DFT results

low-density amorphous InGaZnO$_4$ (4.75 g/cm³), Ga atom (neighbours O at 1.81, 1.84, 1.90 and 1.91 Å; nearest metal Ga at 2.80 Å; 4.74 Å from the defect) at an O vacancy with one H 4.1 Å away (charge 0; as H on metal; the missing O was bonded to 1 In and 2 Ga; the metals nearest to the vacant site are In at 1.7 Å, Ga at 2.3 Å, Zn at 2.3 Å, Zn at 3.8 Å and Ga at 3.8 Å)
functional: r2SCAN meta-GGA
remark: not checked against measurements; a learned potential made the glass; this method's Ga and In couplings were 30 to 70% too small in two measured radicals; the isotropic part lacks core polarization; this form is never the stable one in HSE06
isotropic ⁶⁹Ga hyperfine coupling: 93.0 MHz
principal ⁶⁹Ga hyperfine value (smallest in size): 88.0 MHz
principal ⁶⁹Ga hyperfine value (middle in size): 89.0 MHz
principal ⁶⁹Ga hyperfine value (largest in size): 100 MHz